First-principles data

V3Nb3B4 [Amm2] was studied in r2SCAN meta-GGA, where its average interband ε₂ between 800 and 2500 nm equals 40.
Within r2SCAN meta-GGA, RhCa2F8 [C2/m] is found to have an opposite-spin valence band edge below the VBM of 0.28 eV and an energy separation between the spin-up and spin-down conduction band minima of 1.90 eV.
Within r2SCAN meta-GGA, Pt5RhSc2 [Pbam] is found to have a NN Sc–Pt separation of 2.77 Å, a NN Sc–Rh separation of 2.78 Å and a shortest Pt–Pt distance of 2.79 Å.
Within r2SCAN meta-GGA, Ga3PtSr3Ge2 [P-62m] is found to have a R(450 nm) of 48 %, a R(550 nm) of 56 %, a R(633 nm) of 59 % and a R(650 nm) of 58 %.
K2Zn(SeO4)2·6H2O [P21/c] was studied in HSE06 hybrid DFT, where its calculated minimum direct band gap equals 6.08 eV and its calculated band gap with SOC equals 6.04 eV.
Within r2SCAN meta-GGA, PaCa2H8 [Immm] is found to have a Pa spin moment magnitude (with SOC) of 0.57 μ_B and a total spin mag. moment incl. SO coupling of 0.91 μB per formula unit.
GaCu6O8Cl [Fm-3m] was studied in r2SCAN meta-GGA, where its calculated minimum direct band gap equals 0.15 eV.
In2Pd5Ca [I4/mmm] was studied in r2SCAN meta-GGA, where its EFG Vzz (Ca) equals -0.23 ×10²¹ V/m², its ηQ(Ca) equals 0.00, its magnitude of the Ca quadrupole coupling constant equals 0.224 MHz, its maximum calcium nuclear quadrupole resonance (NQR) frequency equals 0.048 MHz, its EFG Vzz (In) equals -5.74 ×10²¹ V/m² and its ηQ(In) equals 0.00.
diiron silicide [Cmcm] was studied in r2SCAN meta-GGA, where its site-resolved magnetic moment (Si) equals -0.11 μ_B.
CoBaCl4 [I41/amd] was studied in r²SCAN+U+rVV10, where its electron effective mass equals 27.00 m0.
Zn2AuLaSi [Imm2] was studied in r2SCAN meta-GGA, where its Fermi-level DOS including spin-orbit effects equals 0.34 per eV per atom.
AlRh2Ca2 [Immm] was studied in r2SCAN meta-GGA, where its worst-axis ρ0λ equals 23.5 ×10⁻¹⁶ Ω m².
Within r²SCAN+rVV10, Bi2InNa3 [P21/c] is found to have an indium 5s occupation number per atom of 1.2, an indium 5s band centre (filled states only, Fermi level at zero) of -5.65 eV, an indium 5p occupation number per atom of 2.0, a bismuth 6s occupation number per atom of 1.7, a bismuth 6s band centre (filled states only, Fermi level at zero) of -10.60 eV and a bismuth 6p occupation number per atom of 4.1.
Zn2Ni7Sc3 [R-3m] was studied in r2SCAN meta-GGA, where its worst-axis ρ0λ equals 23.1 ×10⁻¹⁶ Ω m².
Within r2SCAN meta-GGA, SnTi4C2 [R-3m] is found to have an EFG Vzz (Sn) of -30.2 ×10²¹ V/m², a ηQ(Sn) of 0.00, an EFG Vzz (C) of 0.18 ×10²¹ V/m² and a ηQ(C) of 0.00.
Within r²SCAN+rVV10 shifted to the HSE06 gap, C5H12BaCl2O11P2 [C2/m] is found to have an energy at which direct absorption first reaches 1 per micrometre of 6.36 eV, a calculated absorption edge offset above Eg of 0.40 eV, an energy at which direct absorption first reaches 10 per micrometre of 7.25 eV, a linear absorption coefficient (direct transitions, 589 nm) of 0.00 per μm and an ideal solar cell efficiency for a 0.5 μm thick absorber with direct absorption only of 0.0 %.
Within r2SCAN meta-GGA, TiRuPtGa [I-4m2] is found to have a worst-axis ρ0λ of 98.9 ×10⁻¹⁶ Ω m².
Within r2SCAN meta-GGA, AgYFr2F6 [Fm-3m] is found to have a NN Y–F separation of 2.17 Å, a NN Ag–F separation of 2.47 Å and a NN Fr–F separation of 3.29 Å.
Au5Pd6Cr [Immm] was studied in r2SCAN meta-GGA, where its chromium 3d occupation number per atom equals 4.8, its chromium 3d band centre (filled states only, Fermi level at zero) equals -1.60 eV, its palladium 4d occupation number per atom equals 9.4, its palladium 4d band centre (filled states only, Fermi level at zero) equals -2.22 eV, its gold 5d occupation number per atom equals 9.7 and its gold 5d band centre (filled states only, Fermi level at zero) equals -4.11 eV.
Within r2SCAN meta-GGA, AgSeS [R3m] is found to have an EFG Vzz (Se) of 40.4 ×10²¹ V/m², a ηQ(Se) of 0.00, an EFG Vzz (S) of 16.4 ×10²¹ V/m², a ηQ(S) of 0.00, a magnitude of the S quadrupole coupling constant of 27.6 MHz and a maximum sulfur nuclear quadrupole resonance (NQR) frequency of 13.8 MHz.
Y5SbSe4 [Immm] was studied in r²SCAN+rVV10, where its enthalpy of formation equals -1.91 eV/atom.
Within r²SCAN+rVV10, CdAgNaCl4 [Imma] is found to have a NN Ag–Cl separation of 2.54 Å, a NN Cd–Cl separation of 2.57 Å and a NN Na–Cl separation of 2.71 Å.
Zn4Ag3MgCa2 [P-4m2] was studied in r2SCAN meta-GGA, where its ε″ (interband, 3 eV) equals 3.7 and its ε″ (interband, 5 eV) equals 3.4.
TaHfCAs [P63mc] was studied in r2SCAN meta-GGA, where its absorption cross section per unit volume of a small sphere in water from 400 to 700 nm equals 15 μm²/μm³ and its absorption cross section per unit volume of a small sphere in water from 700 to 1350 nm equals 4.7 μm²/μm³.